First-principles data

Task: estimate the r²SCAN+rVV10 result for TaCl5 on (2×1) Si0.5Ge0.5(100) with the dimer dangling bonds saturated by chlorine, one Cl per dimer atom (associative (non-dissociative) adsorption at 0.82 nm⁻²) (remark: one random arrangement of the alloy).
Answer: min. d(Ta–Cl), adsorbate Ta to surface Cl 2.89 Å and largest Δr(Ta–Cl) upon adsorption 0.055 Å

Task: estimate the r²SCAN+rVV10 result for TaCl5/chlorinated rutile-TiO2(110) (Cl_t 2.6 nm⁻², Cl_br 2.6 nm⁻²) (associative (non-dissociative) adsorption at 0.87 nm⁻²).
Answer: min. d(Ta–Cl), adsorbate Ta to surface Cl 2.54 Å, min. d(Cl–Ti), adsorbate Cl to surface Ti 2.52 Å and largest Δr(Ta–Cl) upon adsorption 0.280 Å